tetragonal Pt-Rh-Ti compound PtRh4Ti5 in P4/mmm
functional: GGA-PBEsol
min. optical phonon freq. at Γ (imag. as negative): 51.32 cm^-1

alpha-CuInSe2, +2.4% biaxial strain parallel to (110)
functional: GGA-PBEsol
min. optical phonon freq. at Γ (imag. as negative): 59.01 cm^-1

rutile-type ZrO2 in P42/mnm
functional: MACE-MPA-0 (machine-learned potential)
min. optical phonon freq. at Γ (imag. as negative): 112.9 cm^-1

β-Cu2HgI4 in I-42m, +1.5% uniaxial strain along [001]
functional: r²SCAN
min. optical phonon freq. at Γ (imag. as negative): 36.49 cm^-1

orthorhombic Mo-Ru-Al compound Mo2RuAl in Immm
functional: HSE
min. optical phonon freq. at Γ (imag. as negative): 146.8 cm^-1

BaSrSTe in R3m
functional: optPBE-vdW
min. optical phonon freq. at Γ (imag. as negative): 77.82 cm^-1

Al5P4As in I-4m2, -3.6% uniaxial strain along [100]
functional: GGA-PBEsol
min. optical phonon freq. at Γ (imag. as negative): 79.98 cm^-1
lattice thermal conductivity at room temperature, averaged over x, y and z: 38.39 W m⁻¹ K⁻¹
lattice thermal conductivity perpendicular to the c axis at room temperature: 44.49 W m⁻¹ K⁻¹
average lattice thermal conductivity of the isotopically pure crystal at room temperature: 38.39 W m⁻¹ K⁻¹

tetragonal Zr-Ti-Ag compound Zr2TiAg in P42/mmc
functional: GGA-PBEsol
min. optical phonon freq. at Γ (imag. as negative): 92.51 cm^-1
phonon-limited in-plane resistivity ρ_ab at room temperature: 66.85 micro-ohm cm
e-ph resistivity at room temperature (I ∥ c): 60.00 micro-ohm cm
electron-phonon coupling strength λ: 0.843
conduction-electron mean free path at room temperature: 1.990 nm

rhombohedral KMgN3O6 in R3
functional: r²SCAN
min. optical phonon freq. at Γ (imag. as negative): 85.47 cm^-1
mean high-frequency relative permittivity: 2.624
n_∞ (orientational average): 1.620
linear birefringence (e-ray index minus o-ray index): -0.010

hexagonal Hf-Pt-Al compound Hf6PtAl2 in P-62m, P = 4 GPa
functional: r²SCAN
min. optical phonon freq. at Γ (imag. as negative): 87.58 cm^-1

rhombohedral La2BCl in R-3m
functional: GGA-PBEsol
min. optical phonon freq. at Γ (imag. as negative): 79.16 cm^-1

PtRh2Cu in Cmmm
functional: PET-MAD-S 1.6 (machine-learned potential)
min. optical phonon freq. at Γ (imag. as negative): 71.57 cm^-1